DFT (PBEsol) predicts that TaNbN2 (P321) has a density of states within about 0.4 eV of the Fermi energy of 0.122 states/eV per atom.
revPBE predicts that WMo2ReS8 (Pmm2) has a density of states within about 0.4 eV of the Fermi energy of 0.242 states/eV per atom.
r2SCAN meta-GGA gives Ti₂NbN₃ (C2/m) (+2.4% shear, axes [010] and [100]) a density of states within about 0.4 eV of the Fermi energy of 0.408 states/eV per atom.
DFT (PBEsol) predicts that Zr₇Co₆ (R3̄m) has a density of states within about 0.4 eV of the Fermi energy of 0.985 states/eV per atom.
DFT (PBE) predicts that NbRh₂CuAl₈ (Cmmm) has a density of states within about 0.4 eV of the Fermi energy of 0.428 states/eV per atom.
DFT-LDA predicts that jacutingaite (Pt₂HgSe₃) has a density of states within about 0.4 eV of the Fermi energy of 0.174 states/eV per atom.
WC gives Zr₅TiN₆ (P3̄m1) a density of states within about 0.4 eV of the Fermi energy of 0.339 states/eV per atom.
DFT (PBEsol) gives Pb3Si3P8 (P-6) a density of states within about 0.4 eV of the Fermi energy of 0.403 states/eV per atom.